DFT results

formula & symmetry & case & theory & near-Fermi-level density of states (DOS, window half-width ≈ 0.2 eV) [states/eV per atom] & avg. Fermi velocity v$_{F}$ [10⁵ m/s] \\
\hline
cubic intermetallic TiRh$_{2}$In & Fm-3m, No. 225 & with the lattice vectors of TiCu$_{2}$In & PBEsol & 0.881 & 2.521 \\
hcp rhenium & P6$_{3}$/mmc, No. 194 & - & PBEsol & 0.780 & 5.165 \\